an O vacancy with added H and OH near the interface of SiO2 on Si0.75Ge0.25(001) strained to Si (0.3 angstroms inside the Si0.75Ge0.25 from interface 1) was studied in r2SCAN meta-GGA (remark: one site in one model; a lower structure may be missing; not checked against measurements), where its binding energy (positive if bound) relative to a free H atom and a free OH radical (charge 0 before and after) equals 6.60 eV, its binding energy (positive if bound) relative to a free H atom and a free OH radical (Fermi level at the VBM of Si0.75Ge0.25) equals 6.60 eV, its binding energy (positive if bound) relative to a free H atom and a free OH radical (Fermi level at mid-gap of Si0.75Ge0.25) equals 6.60 eV and its binding energy (positive if bound) relative to a free H atom and a free OH radical (Fermi level at the CBM of Si0.75Ge0.25) equals 6.60 eV.